Computed values

According to MACE-MPA-0 (machine-learned potential), the (110) surface of VFeGa (I4mm) (18.1 Å film) has a surface energy of 1.82 J/m².
At the HSE12 level, a (010)-oriented surface of orthorhombic Pd3Te2 (Ibam, No. 72) (21.9 Å thick film) (remark: doubtful: it includes the strain energy of another functional's geometry) shows a surface energy of 0.39 J/m².
At the MS-PBEl level, a (010)-oriented surface of monoclinic MoSi3C4 (Cm, No. 8) (6.1 Å thick film) (remark: doubtful: it includes the strain energy of another functional's geometry) shows a surface energy of 2.06 J/m².
According to optB88-vdW, a (100)-oriented surface of tetragonal CaPdPtGe2 (I-4m2, No. 119) (4.3 Å thick film) (remark: doubtful: it includes the strain energy of another functional's geometry) has a surface energy of 0.96 J/m².
According to HSE12, a (11-20)-oriented surface of rhombohedral Nb3WC4 (R-3m, No. 166) (4.7 Å thick film) (remark: doubtful: it includes the strain energy of another functional's geometry) has a surface energy of 3.28 J/m².
According to r2SCAN meta-GGA, a (100)-oriented surface of tetragonal Pd5Au2Te (I4/mmm, No. 139) (6.1 Å thick film) has a surface energy of 1.20 J/m².
At the BEEF-vdW level, a (11-20)-oriented surface of rhombohedral Tl2MnSnCl6 (R-3, No. 148) (14.8 Å thick film) (remark: not the ground state; doubtful: it includes the strain energy of another functional's geometry) shows a surface energy of 0.17 J/m².
According to DFT-LDA, a (010)-oriented surface of monoclinic IrTe5 (C2/m, No. 12) (6.1 Å thick film) (remark: doubtful: it includes the strain energy of another functional's geometry) has a surface energy of 0.67 J/m².
According to r²SCAN+SOC, a (110)-oriented surface of tetragonal TiMo2 (I4/mmm, No. 139) (11.0 Å thick film) has a surface energy of 2.61 J/m².
According to GGA-PBEsol, the (010) surface of La2Mn2CGe2 (C2/m) (8.2 Å film) has a surface energy of 1.74 J/m².
At the GGA-PBEsol level, the (100) surface of Cd5STe4 (Imm2) (6.7 Å film) shows a surface energy of 0.30 J/m².
At the rVV10 level, a (11-20)-oriented surface of rhombohedral In3AlP4 (R-3m, No. 166) (9.5 Å thick film) (remark: doubtful: it includes the strain energy of another functional's geometry) shows a surface energy of 0.63 J/m².